We ran PBEsol on monoclinic tungstic oxide in No. 14 and found that its shortest distance from O to its first shell of neighbours is 1.790 Å and its longest distance from O to its first shell of neighbours is 2.025 Å.
We ran PBEsol on GaScO3 in No. 161 (-1% uniaxial strain along [0001]) and found that its mean transverse strain is 0.233 %.
When ordered HgS0.2Te0.8 in No. 160 (on the lattice of Cd5STe4) is calculated with LDA, the mean distance to the nearest neighbour is 2.697 Å and the mean distance from the Hg site to its 4 nearest neighbours is 2.730 Å.
We ran PBEsol on TiRu in No. 221 (on the lattice of RuAl) (remark: without LO-TO splitting) and found that its top optical phonon is 268 cm⁻¹.
When MgPbSe2 in No. 156 is calculated with rVV10, the volume is 32.8 Å³ per atom.
We ran PBEsol on a 2D slab of W2HfS3Se3 (+0.5% biaxial strain in its plane) and found that its lowest optical phonon at the zone centre (negative if imaginary) is 61.51 cm⁻¹.
When Ru4GeSi3 in P21 (on the lattice of Co4GeSi3) is calculated with HSE06, the calculated band gap is 0.63 eV.
We ran PBEsol on LiZn4PBi2 in No. 123 (at 1.5 GPa) (remark: doubtful) and found that its density of states within about 0.2 eV of the Fermi level is 0.138 states/eV per atom.